{"compound": "carbon substituting for oxygen near the interface of amorphous SiO₂ on amorphous InGaZnO₄", "system": "at a depth of 2.5 Å in amorphous InGaZnO₄ from interface 2", "method": "HISS", "remark": "one site in one model; a metastable level in HSE06; includes a wider rearrangement of the stack; an unsure charge correction; the same calculation in HSE06 missed its lab check", "transition level above valence band of amorphous InGaZnO4 (+5/+4) [eV]": 1.08}